Q: What does RPBE give for a (201)-oriented surface of Mg3Si2 in No. 127?
A: The H adsorption energy (RPBE) is -0.17 eV.

Task: estimate the r2SCAN result for Mn2Co3Al in No. 65.
Answer: ΔE_f -0.27 eV/atom

Task: estimate the r2SCAN result for interstitial O in Zr6Ga3Si in Amm2.
Answer: interstitial oxygen binding energy 5.20 eV, change in cell volume induced by one extra oxygen atom 0.3 Å³ and net cell magnetic moment change ΔM for one added O atom 0.07 Bohr magnetons

Q: What does r2SCAN give for FeCo in Fd-3m?
A: The magnetic moment per atom is 2.34 μB per atom.
Experimentally, FeCo (CsCl type (B2), Pm-3m) has a saturation moment per atom of 2.35 μB (atomically ordered).

Task: estimate the r2SCAN result for Li2BiCu4O8 in I4/mmm.
Answer: shear modulus G 41 GPa and elastic modulus 110 GPa

Task: estimate the HSE06 result for Ti7Sn16TeO48 in No. 65.
Answer: theoretical electronic band gap E_g with SOC included 1.89 eV, crystallographic density D_x 6.22 g/cm^3 and formation energy with respect to competing phases 57 meV per atom

Task: estimate the r²SCAN+rVV10 result for a (010)-oriented surface of CsCuThTe3 in No. 63.
Answer: valence band maximum below the vacuum level 2.74 eV

Task: estimate the HSE06 result for Sr3PbSe4 in No. 221.
Answer: theoretical direct band gap 1.79 eV

Task: estimate the DD-RSH-CAM with spin-orbit coupling result for Na2HfGeO5 in No. 36.
Answer: theoretical DD-RSH-CAM minimum direct gap minus fundamental gap 0.04 eV

Q: What does r2SCAN give for the (110) surface of ZnTiN2 in Pna21?
A: The surface energy is 1.67 J/m^2.

Task: estimate the r2SCAN result for YHfRu2 in No. 123.
Answer: shear modulus G 75 GPa and elastic modulus 194 GPa

Task: estimate the HSE06 result for Rb2Zn2ThSeS4 in C2/c.
Answer: theoretical direct band gap 2.44 eV and theoretical electronic band gap E_g with SOC included 2.41 eV

Q: What does r²SCAN+rVV10 give for a (100)-oriented surface of Sn2SeS in No. 11?
A: The surface energy is 0.26 J/m^2.

Q: What does r²SCAN+rVV10 give for Rb4AsBr3 in No. 4?
A: The atomic volume is 38.5 Å3/atom.

Task: estimate the r2SCAN result for In2WN4 in No. 148.
Answer: crystallographic density D_x 6.66 g/cm^3, formation energy with respect to competing phases 54 meV per atom and energy of cohesion 4.76 eV/atom

Q: What does r2SCAN give for KLuO2 in No. 166?
A: The crystallographic density D_x is 6.72 g/cm^3, the formation energy with respect to competing phases is -166 meV per atom and the energy of cohesion is 5.73 eV/atom.

Task: estimate the r2SCAN result for Al2TeO6 in No. 60.
Answer: shear modulus G 144 GPa and elastic modulus 358 GPa

Task: estimate the PBEsol result for a (102)-oriented surface of Lu2CuAl in No. 123.
Answer: E_vac − E_F 3.65 eV

Task: estimate the r²SCAN+rVV10 result for AgMg3Pd(PO4)3 in No. 74.
Answer: crystallographic density D_x 4.31 g/cm^3, formation energy with respect to competing phases 51 meV per atom and energy of cohesion 5.25 eV/atom

Q: What does r²SCAN+rVV10 give for Cs6SnO in No. 12?
A: The site magnetic moment (max.) is 0.50 Bohr magnetons, the magnetisation μ_0M is 0.00 T, the absolute spin polarisation at the Fermi level is 0.00 % and the ferromagnetic stabilization energy relative to the lowest competing magnetic order is -28 meV per magnetic atom.

Task: estimate the r²SCAN+U result for Zn2Fe3(SeO4)6 in No. 2.
Answer: B_0 30 GPa

Q: What does r2SCAN give for a (0001)-oriented surface of HfNi3 in No. 194 (spin-paired calculation)?
A: The surface energy is 2.29 J/m^2.

Q: What does r2SCAN give for Lu5Cu4Zr10N20 in No. 12?
A: The ΔE_f is -1.54 eV/atom.

Q: What does r2SCAN give for Zr3Os3SiP2 in No. 189?
A: The crystallographic density D_x is 11.11 g/cm^3, the formation energy with respect to competing phases is -47 meV per atom, the energy of cohesion is 6.92 eV/atom and the D(E_F) is 0.43 per eV per atom.